With ωB97X-D3(BJ), we obtain for the gas-phase reaction RhCl(CO)₂ + H₂O₂ → Rh(OOH)(CO)₂ + HCl an entropy change from separated reactants to the transition state on the singlet potential energy surface at 298 K and 1 bar of -170.4 J/(mol K) and a zero-point energy correction to the activation enthalpy from separated reactants (singlet pathway) of -3.8 kJ mol⁻¹.

Calculations on the gas-phase abstraction Cu(iPr-amd) + H → Cu(CH3CH(CH3)NC(CH2)NCH(CH3)CH3) + H2 (iPr-amd: N,N'-diisopropylacetamidinate) with ωB97X-D3(BJ) yield an entropy of the doublet transition state relative to the separated reactants at 298 K and 1 bar of -99.4 J/(mol K) and a ΔZPVE from the separated reactants to the doublet TS of -6.5 kJ mol⁻¹.

With ωB97X-D3(BJ), we obtain for the formation of Rh(SiH₂Cl)Cl₂(PF₃)₂ from RhCl(PF₃)₂ and SiH₂Cl₂ by gas-phase oxidative addition an entropy change from separated reactants to the transition state on the singlet potential energy surface at 298 K and 1 bar of -188.8 J/(mol K) and a zero-point energy correction to the activation enthalpy from separated reactants (singlet pathway) of 2.2 kJ mol⁻¹.

Calculations on the ligand redistribution TaCl₅(g) + SiH₂I₂(g) → TaCl₄I(g) + SiH₂ClI(g) with ωB97X-D3(BJ) yield an entropy change from separated reactants to the transition state on the singlet potential energy surface at 298 K and 1 bar of -180.2 J/(mol K) and a zero-point energy correction to the activation enthalpy from separated reactants (singlet pathway) of 3.0 kJ mol⁻¹.

With ωB97X-D3(BJ), we obtain for the gas-phase reaction MoOCl4 + SiF(OH)(OSiH3)2 → MoO(OSiF(OSiH3)2)Cl3 + HCl (second reactant: a molecular model of a silanol beside a fluoride; surface modeled: silica) an entropy change from separated reactants to the transition state on the singlet potential energy surface at 298 K and 1 bar of -217.3 J/(mol K) and a zero-point energy correction to the activation enthalpy from separated reactants (singlet pathway) of -6.6 kJ mol⁻¹.

With ωB97X-D3(BJ), we obtain for the gas-phase reaction SiH₂I₂ + HI → SiHI₃ + H₂ an entropy change from separated reactants to the transition state on the singlet potential energy surface at 298 K and 1 bar of -134.4 J/(mol K) and a zero-point energy correction to the activation enthalpy from separated reactants (singlet pathway) of 2.2 kJ mol⁻¹.

Calculations on the formation of PtH(CH₂CHCH₂)₂(NH₂) from Pt(CH₂CHCH₂)₂ and NH₃ by gas-phase oxidative addition with ωB97X-D3(BJ) yield an entropy change from separated reactants to the transition state on the singlet potential energy surface at 298 K and 1 bar of -129.3 J/(mol K) and a zero-point energy correction to the activation enthalpy from separated reactants (singlet pathway) of -5.0 kJ mol⁻¹.

With ωB97X-D3(BJ), we obtain for the gas-phase addition MoO2(acac)2 + H2 → Mo(acac)2(OH)2 (acac: acetylacetonate) an entropy change from separated reactants to the transition state on the singlet potential energy surface at 298 K and 1 bar of -131.7 J/(mol K) and a zero-point energy correction to the activation enthalpy from separated reactants (singlet pathway) of 9.8 kJ mol⁻¹.

With ωB97X-D3(BJ), we obtain for the gas-phase reaction Ru(chd)(CO)2 + Si(OH)2(OSiH3)2 → RuH(OSi(OH)(OSiH3)2)(chd)(CO)2 (second reactant: a molecular model of a geminal silanol; surface modeled: silica; chd: 1,3-cyclohexadiene) an entropy change from separated reactants to the transition state on the singlet potential energy surface at 298 K and 1 bar of -214.7 J/(mol K) and a zero-point energy correction to the activation enthalpy from separated reactants (singlet pathway) of -6.1 kJ mol⁻¹.

Calculations on the gas-phase reaction MoF₅ + HI → MoF₄I + HF with ωB97X-D3(BJ) yield an entropy of the doublet transition state relative to the separated reactants at 298 K and 1 bar of -153.1 J/(mol K) and a ΔZPVE from the separated reactants to the doublet TS of 1.3 kJ mol⁻¹.

Calculations on the gas-phase oxidative addition MoCp2 + SiH4 → MoH(SiH3)Cp2 with ωB97X-D3(BJ) (remark: spin-contaminated) yield an entropy change from separated reactants to the transition state on the singlet potential energy surface at 298 K and 1 bar of -141.8 J/(mol K) and a zero-point energy correction to the activation enthalpy from separated reactants (singlet pathway) of 4.8 kJ mol⁻¹.

With ωB97X-D3(BJ), we obtain for the reaction of Co(CH₂CHCH₂)(CO)₃ with SiH₄ to form Co(SiH₃)(CO)₃ and CH₃CHCH₂ in the gas phase an entropy change from separated reactants to the transition state on the singlet potential energy surface at 298 K and 1 bar of -138.3 J/(mol K) and a zero-point energy correction to the activation enthalpy from separated reactants (singlet pathway) of 4.1 kJ mol⁻¹.

With ωB97X-D3(BJ), we obtain for the gas-phase reaction SiCl3(CH2CH2CH3) + Si(O)(OSiH3)3 → SiCl3(CH2CH2CH2) + Si(OH)(OSiH3)3 (second reactant: a molecular model of a non-bridging oxygen, which is an Si-O radical; surface modeled: silica) an entropy of the doublet transition state relative to the separated reactants at 298 K and 1 bar of -227.3 J/(mol K) and a ΔZPVE from the separated reactants to the doublet TS of -3.1 kJ mol⁻¹.

Calculations on gas-phase protolytic ligand exchange between TaF₅ and HN(CH₃)₂ forming Ta(N(CH₃)₂)F₄ and HF with ωB97X-D3(BJ) yield an entropy change from separated reactants to the transition state on the singlet potential energy surface at 298 K and 1 bar of -148.6 J/(mol K) and a zero-point energy correction to the activation enthalpy from separated reactants (singlet pathway) of -2.8 kJ mol⁻¹.

With ωB97X-D3(BJ), we obtain for the gas-phase reaction WF6 + SiH3OH → W(OSiH3)F5 + HF (second reactant: a molecular model of a lone silanol, in its smallest model; surface modeled: silica) an entropy change from separated reactants to the transition state on the singlet potential energy surface at 298 K and 1 bar of -163.7 J/(mol K) and a zero-point energy correction to the activation enthalpy from separated reactants (singlet pathway) of 0.0 kJ mol⁻¹.

Calculations on the gas-phase reaction SiCl(CH3)3 + C6H5OH → Si(CH3)3(OC6H5) + HCl (second reactant: a molecular model of a phenolic hydroxyl; surface modeled: an oxidised carbon mask, or a resist) with ωB97X-D3(BJ) yield an entropy change from separated reactants to the transition state on the singlet potential energy surface at 298 K and 1 bar of -181.6 J/(mol K) and a zero-point energy correction to the activation enthalpy from separated reactants (singlet pathway) of 4.7 kJ mol⁻¹.

With ωB97X-D3(BJ), we obtain for the ligand redistribution CuCl(g) + SiH(CH₃)₃(g) → CuH(g) + SiCl(CH₃)₃(g) an entropy change from separated reactants to the transition state on the singlet potential energy surface at 298 K and 1 bar of -148.9 J/(mol K) and a zero-point energy correction to the activation enthalpy from separated reactants (singlet pathway) of 0.5 kJ mol⁻¹.

Calculations on the gas-phase oxidative addition Pt(acac)2 + H2O → PtH(acac)2(OH) (acac: acetylacetonate) with ωB97X-D3(BJ) yield an entropy change from separated reactants to the transition state on the singlet potential energy surface at 298 K and 1 bar of -132.4 J/(mol K) and a zero-point energy correction to the activation enthalpy from separated reactants (singlet pathway) of -3.2 kJ mol⁻¹.

Calculations on the formation of Ru(CH₂CHCHCH₂)(SiH₂Cl)Cl(CO)₂ from Ru(CH₂CHCHCH₂)(CO)₂ and SiH₂Cl₂ by gas-phase oxidative addition with ωB97X-D3(BJ) yield an entropy change from separated reactants to the transition state on the singlet potential energy surface at 298 K and 1 bar of -197.0 J/(mol K) and a zero-point energy correction to the activation enthalpy from separated reactants (singlet pathway) of 5.5 kJ mol⁻¹.

Calculations on the gas-phase reaction MoCp2 + Si(NH2)4 → MoH(NHSi(NH2)3)Cp2 (second reactant: a molecular model of an amino group; surface modeled: silicon nitride) with ωB97X-D3(BJ) yield an entropy change from separated reactants to the transition state on the singlet potential energy surface at 298 K and 1 bar of -193.4 J/(mol K) and a zero-point energy correction to the activation enthalpy from separated reactants (singlet pathway) of -0.7 kJ mol⁻¹.

With ωB97X-D3(BJ), we obtain for the Ir(CO)₄ + H₂O abstraction channel of the gas-phase IrH(CO)₄ + OH reaction an entropy of the doublet transition state relative to the separated reactants at 298 K and 1 bar of -111.9 J/(mol K) and a ΔZPVE from the separated reactants to the doublet TS of 2.8 kJ mol⁻¹.

Calculations on the gas-phase oxidative addition CuCl + CH3OH → CuH(CH3O)Cl with ωB97X-D3(BJ) yield an activation entropy ΔS‡ at 298 K and 1 bar (triplet pathway, relative to isolated reactants) of -122.2 J/(mol K) and a zero-point energy contribution to the activation enthalpy relative to the separated reactants on the triplet pathway of -15.3 kJ mol⁻¹.

With ωB97X-D3(BJ), we obtain for the gas-phase oxygen transfer Ni(CO)3 + N2O → NiO(CO)3 + N2 an activation entropy ΔS‡ at 298 K and 1 bar (triplet pathway, relative to isolated reactants) of -118.9 J/(mol K) and a zero-point energy contribution to the activation enthalpy relative to the separated reactants on the triplet pathway of -5.7 kJ mol⁻¹.

With ωB97X-D3(BJ), we obtain for the gas-phase reaction HfCpCl3 + cyclo[OSiH2OSiH2] → Hf(OSiH2OSiH2Cl)CpCl2 (second reactant: a molecular model of a siloxane ring of two Si; surface modeled: silica) an entropy change from separated reactants to the transition state on the singlet potential energy surface at 298 K and 1 bar of -189.4 J/(mol K) and a zero-point energy correction to the activation enthalpy from separated reactants (singlet pathway) of 4.5 kJ mol⁻¹.